Computed values

Q: What does harmonic transition-state theory on r2SCAN+rVV10//rev-vdW-DF2 give for (CH₃)₃CNH₂* → (CH₃)₃CNH* + H* on Mo(110) already carrying 10.7 × 10¹⁴ F adatoms/cm² (1.12 nm² cell) (remark: the same calculation in rev-vdW-DF2 missed its lab check on clean surfaces' barriers; the layer has a lower arrangement that the search missed; the layer rearranges into a higher form than its reference, and a lower one may exist; any barrier to entering the layer is left out; may be too fast, as any rise to the separated fragments isn't counted)?
A: The log10 γ (reaction probability per gas-phase collision with the surface, no blocking by the layer, 300 °C) is -0.1.